| crystal | symmetry | functional | enthalpy of formation [eV/atom] |
|---|---|---|---|
| zirconium ruthenium phosphide ZrRuP | Pnma | DFT-r2SCAN | -1.2 |
| Ca2PbBr6 | P-31m | r2SCAN+rVV10 | -1.9 |